HSE06 gives Mg(Al)-H(i) in AlN (charge +1, spin 1/2, about Cs symmetry, nucleus: Al with 4 N at 1.87 to 1.91 Å, 1.91 Å from the atom with the most spin) (remark: the isotropic part lacks core polarization) an isotropic ²⁷Al HFCC of -27.7 MHz and a ²⁷Al anisotropic hyperfine constant b (A∥ = a + 2b) of 1.71 MHz. r2SCAN on HSE06 geometries gives F(O)-F(O) in theta-Al2O3 (charge +1, spin 1/2, on the O site with 3 Al at a mean 1.83 Å and the O site with 3 Al at a mean 1.79 Å, about C1 symmetry, nucleus: Al with 2 O at 1.76 to 1.77 Å and 2 F at 1.85 to 1.90 Å, with the most spin) (remark: this charge is never the stable one; the isotropic part lacks core polarization) an isotropic ²⁷Al HFCC of 748 MHz and a ²⁷Al anisotropic hyperfine constant b (A∥ = a + 2b) of 30.0 MHz.